Calculated properties

LiZnP (lithium zinc phosphide) [F-43m, #216] by SCAN -> hole mass (harmonic mean over directions) 0.242 m_e